PBE0-D3(BJ) on r2SCAN+rVV10 geometries predicts that the reaction Si-H + NH3 → Si-NH2 + H2 of one molecule with one Si-H bond in hydrogenated amorphous silicon carbonitride (SiCN:H) with 39% H (modelled as Si36N22C28H54) (at one 1.49 Å bond picked as typical, with the attacked Si bonded to 2 H and 2 C, and the leaving H to 1 Si) (remark: barely checked against measurements; the glass is a bond-switching model; probably about 0.2 eV too low, to judge by coupled cluster on molecules; includes a lasting rearrangement of the glass) has a relative TS energy ΔE_TS (w.r.t. the gas-phase reactant and guest-free glass) of 1.67 eV. HSE06 on r2SCAN geometries gives an O atom (bonded to 4 In; 3.38 Å from the defect) at an O vacancy (charge 0; the missing O was bonded to 3 In; nearest metals In at 1.7 Å, In at 2.1 Å, In at 2.3 Å, In at 3.3 Å and In at 4.0 Å) in a-In2O3 (remark: such values missed their lab check; a learned potential made the glass; the structure isn't a minimum in HSE06; it may ionize in a larger cell) a C_Q (e²qQ/h) of ¹⁷O of 2.57 MHz. RPBE-D3//r2SCAN+rVV10 gives AsH3 adsorbed on hydroxylated wurtzite ZnO(10-10), with 3.0 terminal OH, 3.0 bridging OH and 3.0 H2O per nm² (coverage 0.75 per nm², intact) (remark: not checked against measurements) an adsorption energy (negative if bound) of -0.34 eV. HISS predicts that Al on Si's site in Si2N2O (Cmc21) (net spin 1 μB at charge 0 and 0 μB at charge -1) (remark: this method missed its lab check) has a transition level ε(0/−1) measured from the VBM of 1.23 eV and a transition level ε(0/−1) measured down from the CBM of 6.20 eV. ωB97M-V//ωB97X-D3(BJ) predicts that the gas-phase dissociative ionization e⁻ + TaOF3 → TaOF2⁺ + F + 2 e⁻ (remark: not checked against measurements) has a thermochemical threshold at 0 K of 15.54 eV. r2SCAN gives a vacant Si site on the (001) surface of C49-phase ZrSi2 with mixed Si/Zr termination (bulk-terminated surface) (remark: not checked against measurements; this ideal face wouldn't be stable in equilibrium) an attempt frequency ν_0 (Vineyard) along [100] of 17 THz and an imaginary frequency of the transition state for diffusion along [100] (absolute value) of 4.2 THz. HSE06 on r2SCAN+rVV10 geometries gives wurtzite AlN doped with 4.17% Yb on the cation sites (fully relaxed, one Al46Yb2N48 SQS, uniform switching through the layered hexagonal (P6_3/mmc) structure) (remark: 4f levels left out) a computed band gap (at the transition state) of 4.41 eV. PBE0-D3(BJ)//ωB97X-D3(BJ) predicts that gaseous CH2FCH2 (name: 2-fluoroethyl radical) (remark: not checked against measurements) has a vertical IE of 9.27 eV, an IP_ad (cation rearranges during geometry optimization) of 7.72 eV, an electron affinity at the fixed neutral geometry of -0.05 eV, an adiabatic EA (anion relaxes to weakly associated fragments) of 1.58 eV and a vertical detachment energy of the anion (weakly bound fragments) of 3.65 eV. HSE06 gives orthorhombic MoZrGe (No. 62) (DFT-r2SCAN optimised structure, b_0 < a_0 < c_0) a ρ₀λ product along a (constant mean free path approximation) of 20.3 ×10⁻¹⁶ Ω m², a ρλ along the b axis at constant λ of 35.0 ×10⁻¹⁶ Ω m², a ρλ along the c axis at constant λ of 23.4 ×10⁻¹⁶ Ω m² and a ρλ (constant λ, from direction-averaged σ) of 24.9 ×10⁻¹⁶ Ω m². ωB97M-V//ωB97X-D3(BJ) predicts that the gas-phase dissociative electron attachment e⁻ + InMe2(OPh) → InMe(OPh)⁻ + CH3 (remark: not checked against measurements) has a thermochemical threshold at 0 K of 0.50 eV. ωB97M-V//ωB97X-D3(BJ) gives the gas-phase dissociation CoCp(CO)(NH3)⁻ (in loosely held pieces) → CoCp(NH3)⁻ (as loosely held pieces) + CO (remark: not checked against measurements; spin-contaminated; a structure keeps a stray imaginary mode) a fragmentation energy at 0 K of 2.03 eV. RPBE + a Boltzmann size-effect model gives fcc elemental rhodium (orientation-averaged, single crystal, diffuse surface scattering (p = 0)) (remark: not checked against measurements) a line resistivity at 295 K (5 nm CD, aspect ratio 1) of 11.4 micro-ohm cm, a line resistivity at 295 K (10 nm CD, aspect ratio 1) of 8.10 micro-ohm cm, a line resistivity at 295 K (20 nm CD, aspect ratio 1) of 6.45 micro-ohm cm and a line resistivity at 295 K (50 nm CD, aspect ratio 1) of 5.52 micro-ohm cm. rev-vdW-DF2 predicts that AlH2F adsorbed on Al/Co-terminated CoAl(110) (remark: this method missed its lab check on binding energies) has a harmonic free energy of adsorption at 10 Pa and 200 °C of -2.26 eV, a harmonic free energy of adsorption at 10 Pa and 300 °C of -2.03 eV and a harmonic free energy of adsorption at 10 Pa and 400 °C of -1.79 eV. HSE06 gives Fe_Hf in monoclinic hafnium(IV) oxide (No. 14) (charge +2, spin 3, about C1 symmetry, nucleus: O with 1 Fe at 2.21 Å and 2 Hf at 2.22 to 2.26 Å, 2.21 Å from the atom with the most spin) (remark: a lower, rearranged state exists) a smallest-magnitude principal value of the ¹⁷O hyperfine tensor of 0.64 MHz, an oxygen-17 hyperfine interaction tensor eigenvalue with the middle absolute value of 6.11 MHz, a principal component of A(¹⁷O) with the largest absolute value of -56.6 MHz and a core-polarization contribution to the ¹⁷O isotropic hyperfine coupling constant of 20.2 MHz. ωB97X-D3(BJ) predicts that gaseous TaH3⁺ (doublet, cation of: tantalum trihydride) has a centre-to-ligand Ta–H distance of 1.730 angstrom and a H-Ta-H bond angle of 110 degrees. LDA predicts that La/Nb co-substituted Pca2₁ ZrO2 (La on 6.25% of cation sites, Nb on 6.25% of cation sites) (stress-free, Zr28La2Nb2O64 SQS supercell, one configuration) (remark: not checked against measurements) has a tr(ε_∞)/3 of 5.58. LAK on r2SCAN geometries gives a Ga atom (bonded to 4 O; 3.77 Å from the defect) at an O vacancy (charge 0; the missing O was bonded to 1 Ga and 2 Zn; nearest metals Zn at 1.6 Å, Ga at 1.6 Å, Zn at 2.2 Å, Zn at 2.6 Å and Ga at 3.3 Å) in a-In–Ga–Zn–O with cation ratio In:Ga:Zn = 1:3:6 (remark: such values missed their lab check; a learned potential made the glass) a C_Q (e²qQ/h) of ⁷¹Ga of -19.6 MHz. rev-vdW-DF2 gives an ordered monolayer of the carboxylic acid C19H38O2 (R-COOH → RCOO* + H*, R = octadecyl, H* on a surface anion) on pristine (101) face of TiO2 in the anatase structure (packing density 5.17 molecules/nm², 2 per supercell) (remark: this kind of calculation missed its lab check) a coating thickness t (highest atom of the surface before coating to highest atom of the monolayer, H ignored) of 23.2 angstrom. rev-vdW-DF2 gives the reaction dmap* → CH3N(CH3)CH2C(CH3)O* + H* on Al/Ni-terminated NiAl(110) (dmap: 1-dimethylamino-2-propoxide) (remark: not checked against measurements) an energy change of the surface reaction, each species adsorbed on its own of 0.56 eV. rev-vdW-DF2 gives RuH(PF2)2(PF3)* on Ru(0001) (remark: this method missed its lab check) an E_form using solid Ru and HF, PH3 and H2 gases as references of -8.17 eV. transition-state theory on HSE06-D3(BJ)//r2SCAN+rVV10 predicts that the reaction [C2H3O2]* + MoO2Cl2 → Cl* + [C2H3O2]MoO2Cl at a full inhibitor layer of acetic acid (bound by AcOH + OH* → C2H3O2* + H2O; 3.4 per nm²) on amorphous SiO2 with 4.1 OH/nm² (in-plane cell area 1.45 nm², pressure of the gas 10 Pa) (remark: not checked against measurements; a higher saddle may lie on the way; an unconfirmed saddle; one patch of a glass that a learned potential made; the slab has a lower form; with estimated vibrations) has a log10[k(400 °C)/s⁻¹] for the adsorbed precursor state reacting of 0.7. r2SCAN+rVV10 gives Y-doped, O-deficient tetragonal Hf0.5Zr0.5O2 (P42/nmc) with Y on 6.25% of cation sites and compensating vacancies on 1.56% of O sites (in-plane lattice fixed to the polar phase's (001) plane at +1% biaxial strain, most stable orientation of this phase, one Hf15Zr15Y2O63 special quasirandom structure) (remark: not checked against measurements; the tetragonal cell is distorted, and is tetragonal only on average) a short lattice constant of the pseudocubic cell of 5.076 angstrom, an intermediate axis length of the pseudocubic unit cell of 5.105 angstrom and a largest of the three pseudocubic cell lengths of 5.315 angstrom. HSE06-D3(BJ)//r2SCAN+rVV10 predicts that the reaction GaH(g) + H* → GaH2* (insertion in a surface bond) at a surface In atom on H-terminated InN(0001) (fractional H surface coverage 0.75, slab supercell with 1.30 nm² surface area per side) (remark: not checked against measurements; its electronic state is in doubt) has a barrier for the reverse reaction of 0.03 eV. transition-state theory on optB88-vdW//r2SCAN+rVV10 predicts that the reaction SiH3(NSi2H6) → SiH3* + NSi2H6* (opening one of the surface's Si-Si bonds) on H-passivated Si(100)-2×1 with each dimer atom bonded to one H (in-plane cell area 1.18 nm², pressure of the gas 10 Pa) (remark: r2SCAN+rVV10 missed its lab check on sticking probabilities; the product can fall back, so it assumes a further step that takes 1 s; with estimated vibrations) has a lg(r_net / s⁻¹) per site, competing pathways excluded, T = 150 °C of -17.7, a lg(r_net / s⁻¹) per site, competing pathways excluded, T = 250 °C of -14.7, a lg(r_net / s⁻¹) per site, competing pathways excluded, T = 350 °C of -13.2 and a lg(r_net / s⁻¹) per site, competing pathways excluded, T = 450 °C of -13.3.